r2SCAN+rVV10 predicts that the etch step (*Si)3Si• + CH3Cl(g) → (*Si)3SiCl + CH3(g) (the dangling bond taking Cl from CH3Cl) on (111) surface of silicon with one F atop every top-layer Si atom (A = 1.15 nm² per surface cell) (remark: not checked against measurements) has a pre-reaction adsorption energy, negative for a bound state of -0.33 eV, a reaction energy from the separated reactants to the separated products of -0.55 eV, a reaction energy to the adsorbed products, referenced to the separated reactants, excluding desorption of -0.64 eV and an energy to desorb the gaseous product of 0.09 eV.
HSE06-D3(BJ)//r2SCAN+rVV10 predicts that the etch step (*Si)Si(OH)3 + H2O(g) → *SiH + Si(OH)4(g) (H2O breaking the last Si-Si back bond; once the site has reacted with 2 H2O) on Si0.5Ge0.5(100)-(2×1), with one H on each dimer atom (at the Si that starts bonded to O at 1.63, O at 1.64, O at 1.65 and Si at 2.36 Å, whose 2.36 Å bond breaks, 1.22 nm² cell) (remark: not checked against measurements; one random arrangement of the alloy) has a pre-reaction adsorption energy (negative = favorable) of -0.43 eV.